Compound  Case  Functional  Remark  Clean-wall barrier for an equal wall area [eV]
Sc in place of Al paired with a vacancy of N at the 180° domain wall on (10-10) in wurtzite AlN  the zigzag inversion boundary IDB*, charge +1, defect at (0.333, 0.667, 0) and (0.667, 0.333, 0) of the non-polar parent's cell, one defect per 93 Å² of wall, wall moving held flat  r2SCAN on r2SCAN+rVV10 geometries  not checked against measurements  3.110
W in place of Zr at the 180° domain wall on (010) in polar orthorhombic (Pca21) ZrO2  with the tetragonal pattern reversed and the polar layers in register, which is locally Pbca, charge +2, defect at (0, 0, 0) of the non-polar parent's cell, one defect per 54 Å² of wall, wall moving with oxygen crossing the cation plane  r2SCAN+rVV10  not checked against measurements  0.656